Simulation summary

| formula | space group | system | method | remark | mh* (harmonic average over directions) [m0] |
|---|---|---|---|---|---|
| SrAl2ZrO6 | P4/mmm | - | DFT-PBE | - | 0.772 |
| CaBrCl | P2/m | ε_biax = +2.4% in the (001) plane, all other strains zero | PBE+D3(BJ) | - | 2.132 |
| SiGeN2O | P21 | - | rSCAN | doubtful | 2.101 |
| ZrSiC2 | P3m1 | - | DFT-PBE | - | 0.584 |